| formula | system | method | remark | core-level Zr 3d binding-energy shift (relative to the mean line inside the orthorhombic Hf0.5Zr0.5O2 without the defect) [eV] |
|---|---|---|---|---|
| interface model of orthorhombic Hf$_{0.5}$Zr$_{0.5}$O$_{2}$(100) on a-SiO$_{2}$ | Zr atom (bonded to 6 O at 2.08 to 2.45 Å and 1 F at 2.16 Å; bonded to the added F; 1.8 Å into the orthorhombic Hf0.5Zr0.5O2 from the interface) at an O vacancy with added F (charge -1; 0.7 Å into the orthorhombic Hf0.5Zr0.5O2 from the interface) in a stack | r2SCAN ΔSCF on HSE06 geometries | atoms' shifts narrowly missed their lab check; one small model of the interface; the alloy is an ordered stand-in | -2.15 |